ZnGePAs (space group R3m), Al substituting for Zn, 1 in 7 | DFT (PBE) | density of states within about 0.4 eV of the Fermi level: 0.237 states/eV per atom
Sr3Ir2O7 (space group Ccce), neutral Ir vacancy, 48-atom cell | r2SCAN meta-GGA (remark: doubtful) | density of states within about 0.4 eV of the Fermi level: 0.593 states/eV per atom
Ta2WSi6 (space group C222), Sn substituting for Si (next to 9 Si, 2 Ta and 3 W), 16.7% Sn | DFT (PBEsol) | density of states within about 0.4 eV of the Fermi level: 0.274 states/eV per atom
TiNbAl6 (space group C2/m), In substituting for Al (next to 8 Al, 1 Nb and 3 Ti), 1 in 18 | r2SCAN meta-GGA | density of states within about 0.4 eV of the Fermi level: 0.303 states/eV per atom
MoReS3Te (space group P3m1), Se substituting for Te, 1 in 4 | DFT (PBE) | density of states within about 0.4 eV of the Fermi level: 0.243 states/eV per atom
NbW3S8 (space group P-6m2), Sb substituting for S (site 3 of 4), 1 in 24 | GFN1-xTB (tight binding) | density of states within about 0.4 eV of the Fermi level: 0.369 states/eV per atom
ordered Hf0.5Zr0.5Si (space group Pmc2_1) | WC | density of states within about 0.4 eV of the Fermi level: 0.291 states/eV per atom
Al6AsNSb4 (space group P3m1) | DFT (PBE) | density of states within about 0.4 eV of the Fermi level: 0.121 states/eV per atom
L21 LuAu2In | LAK | density of states within about 0.4 eV of the Fermi level: 0.348 states/eV per atom
NbWMo2S8 (space group Pmm2), neutral vacancy on the S sublattice (site 1 of 4), 24-atom cell | rev-vdW-DF2 | density of states within about 0.4 eV of the Fermi level: 0.328 states/eV per atom
A15 Nb3Ga | DFT (PBEsol) | density of states within about 0.4 eV of the Fermi level: 1.271 states/eV per atom
eta2-AlCu, neutral vacancy on the Al sublattice (next to 6 Al and 6 Cu), 30-atom cell | DFT (PBEsol) | density of states within about 0.4 eV of the Fermi level: 0.236 states/eV per atom
Th2SbN2 (space group I4/mmm), Sn substituting for Sb, under -2% of biaxial strain in the (001) plane, 1 in 5 | DFT (PBEsol) | density of states within about 0.4 eV of the Fermi level: 0.296 states/eV per atom
NiCuZn2 (space group Pmmm), neutral vacancy on the Zn sublattice, 32-atom cell | r2SCAN meta-GGA | density of states within about 0.4 eV of the Fermi level: 0.364 states/eV per atom
Ti2CuZnSi4 (space group P-4m2), Ta substituting for Ti, 25% Ta | DFT (PBEsol) | density of states within about 0.4 eV of the Fermi level: 0.233 states/eV per atom
NbWS3Te (space group P3m1), neutral W on the Nb site, 24-atom cell | PBE+D3(BJ) (remark: doubtful) | density of states within about 0.4 eV of the Fermi level: 0.424 states/eV per atom
CoCuAl2 (space group P4/mmm), Ru substituting for Co, 25% Ru | MS2 | density of states within about 0.4 eV of the Fermi level: 0.305 states/eV per atom | spin polarisation near the Fermi level: 4.36 % | net spin moment of the cell: 1.826 μB | largest spin moment on one atom: 0.859 μB
HfMoCN (space group P3m1), Zr substituting for Hf, 1 in 9 | r2SCAN+SOC | density of states within about 0.4 eV of the Fermi level: 0.370 states/eV per atom
ScInGa2Se6 (space group P-3m1), Cl substituting for Se (next to 3 Ga), 1 in 18 | DFT (PBE) | density of states within about 0.4 eV of the Fermi level: 0.374 states/eV per atom
Li3Mg3Ag2 (space group Amm2) | vdW-DF-C09 | density of states within about 0.4 eV of the Fermi level: 0.343 states/eV per atom
IrPtSi2 (space group P21/m), neutral Si-on-Ir antisite, 32-atom cell | PW91 | density of states within about 0.4 eV of the Fermi level: 0.183 states/eV per atom
ordered Sn0.25Si0.25Ge0.5 (space group P3m1), Al substituting for Sn, 1 in 9 | DFT (PBE) | density of states within about 0.4 eV of the Fermi level: 0.117 states/eV per atom
TiAs (space group P63/mmc), neutral As vacancy (site 2 of 2), 32-atom cell | revTPSS | density of states within about 0.4 eV of the Fermi level: 0.604 states/eV per atom
Hf6ZrTiC2N6 (space group Pm) | DFT (PBE) | density of states within about 0.4 eV of the Fermi level: 0.294 states/eV per atom | energy of mixing from Hf3ZrCN3 and Hf3TiCN3 in the R3m structure: 4.995 meV/atom